Calculated properties

Task: estimate the r2SCAN result for Sc6HfNb5O24 in P-1.
Answer: bulk modulus 166 GPa

Task: estimate the r2SCAN result for Al.
Answer: bulk modulus 93 GPa
Experimentally, it has a bulk modulus of 76 GPa (fcc).

Q: What does r2SCAN give for Mg₂In₁₂Sn₁₀PTe₂₃ in #44?
A: The bulk modulus is 43 GPa.

Task: estimate the HSE06 result for GeSi2O6 in P42/mnm.
Answer: theoretical band gap 5.95 eV

Task: estimate the r2SCAN result for Cu₄Ga in #87.
Answer: formation energy -0.08 eV per atom

Task: estimate the r2SCAN result for a neutral Ag vacancy (V_Ag) in AgInSnSe₂S₂ in #74.
Answer: change of the net moment by a vacancy 0.00 μB

Q: What does a learned potential, on a structure that the potential relaxed and DFT didn't give for ScPd2Al2 in P4/mbm?
A: The volume by a learned potential, on a structure that it relaxed and DFT didn't is 15.91 Å³ per atom, the formation energy by a learned potential, on a structure that it relaxed and DFT didn't is -0.795 eV per atom and the energy above rivals by a learned potential, on a structure that it relaxed and DFT didn't is 127 meV per atom.

Q: What does HSE06 give for Ca₅Zn₇Mo₆O₃₀ in #2?
A: The theoretical band gap with spin-orbit coupling is 4.09 eV.

Q: What does r2SCAN give for NaCa₁₂BiSn₄Te₁₈ in #123?
A: The volume is 32.7 Å³ per atom.

Task: estimate the r²SCAN+rVV10 result for the (311) face of SnSiI₈ in #198.
Answer: surface energy 0.12 J/m²

Task: estimate the r2SCAN result for Hf₃Ge₄SbTe in #63.
Answer: density 9.97 g/cm³, energy above competing phases 20 meV/atom, cohesive energy 4.95 eV/atom and states at Fermi level 0.26 per eV per atom

Task: estimate the r2SCAN result for the (110) face of BaSr₃Be₄F₁₆ in #6.
Answer: surface energy 0.52 J/m²

Task: estimate the G0W0 with spin-orbit coupling result for BeAl₂SbAsTe in #156.
Answer: theoretical band gap 1.33 eV

Q: What does r2SCAN give for Sc₂HfC₂Br in #194?
A: The formation energy is -1.17 eV per atom.

Task: estimate the r²SCAN+rVV10 result for Co₂Th₃N₅ in #71.
Answer: density 10.97 g/cm³, energy above competing phases 0 meV/atom, cohesive energy 6.66 eV/atom and states at Fermi level 0.29 per eV per atom

Q: What does r2SCAN give for Zr3CuS in Cmcm?
A: The volume is 19.2 Å³ per atom.

Q: What does r2SCAN give for FeCo₂Pt₆ in #162?
A: The volume is 14.3 Å³ per atom.

Q: What does r2SCAN give for PtCu in #123?
A: The shear modulus is 65 GPa and the Young's modulus is 177 GPa.

Q: What does r²SCAN+rVV10 give for D022 NbAl₃ in #139?
A: The formation energy is -0.48 eV per atom.

Q: What does r2SCAN give for Sc₅AgIn₂ in #65?
A: The density is 5.18 g/cm³, the energy above competing phases is 67 meV/atom, the cohesive energy is 3.83 eV/atom and the states at Fermi level is 0.64 per eV per atom.

Task: estimate the r2SCAN result for BiRh₄Te₇ in #146.
Answer: theoretical band gap 0.00 eV

Task: estimate the r2SCAN result for Be₄ThN₄ in #65.
Answer: energy above competing phases 50 meV/atom

Task: estimate the r2SCAN result for NbZn2Al in P4/mmm.
Answer: formation energy -0.33 eV per atom

Q: What does HSE06 give for GaTaW₈Se₃S₁₅ in #164?
A: The theoretical band gap is 1.84 eV.

Q: What does r²SCAN+rVV10 give for laitakarite (Bi₄Se₃)?
A: The density is 8.30 g/cm³, the energy above competing phases is 5 meV/atom, the cohesive energy is 2.92 eV/atom and the states at Fermi level is 0.04 per eV per atom.

Q: What does r²SCAN+rVV10 give for the (001) face of Tl₂Pd₃Se₄ in #69?
A: The surface energy is 0.26 J/m².

Task: estimate the r²SCAN+rVV10 result for the (001) face of CsRb₃Cd₄Cl₁₂ in #6.
Answer: surface energy 0.36 J/m²

Q: What does r2SCAN give for Li₂Nd₂Ge₃ in #63 (remark: 4f moments left out)?
A: The magnetic moment is 0.00 μB per atom.

Q: What does r²SCAN+rVV10 give for ZnSc₂Se₄ in #62?
A: The density is 4.76 g/cm³, the energy above competing phases is 35 meV/atom and the cohesive energy is 4.60 eV/atom.

Task: estimate the r2SCAN result for Ta₂Co₃Si in #166.
Answer: density 12.51 g/cm³, energy above competing phases 21 meV/atom, cohesive energy 6.18 eV/atom and states at Fermi level 0.77 per eV per atom

Q: What does r2SCAN give for GaN in #194?
A: The bulk modulus is 166 GPa.
Measurements on GaN (wurtzite, P63mc) find a bulk modulus of 210 GPa (300 K, adiabatic, from the measured elastic constants).

Q: What does r2SCAN give for the (101̄0) face of Ti₃Si in #194?
A: The surface energy is 2.04 J/m².